Calculated properties

WC gives Zr₃TiNb₂Sb₂ (zirconium titanium niobium antimonide) (I4mm) (remark: doubtful: it includes the strain energy of another functional's geometry) a ΔE_mix vs. P4/mmm Ti₂NbSb and P4/mmm Zr₂NbSb of 21.45 meV atom⁻¹.